Simulation summary

PET-OMat-S (machine-learned potential) run on Nb3IrRu2 [P4/mmm] finished: bulk modulus K = 228 GPa
HSE06 hybrid DFT run on K2NiF4-type Rb2MgF4, under uniaxial strain of +1% in the [100] direction finished: computed bandgap energy = 8.43 eV
mTASK run on tetragonal Mn2CoIn [P4mm, #99] finished: density of electronic states g(E) within roughly 0.2 eV on either side of the Fermi level = 0.396 states/eV per atom, Fermi-surface average of vF = 5.338 10⁵ m/s, spin polarization near EF = -33.52 %, largest local magnetic moment (spin contribution) = 4.221 μ_B
DFT-LDA run on HgPb2Sn2Te5 [Imm2] finished: formation energy from the elements = -0.25 eV per atom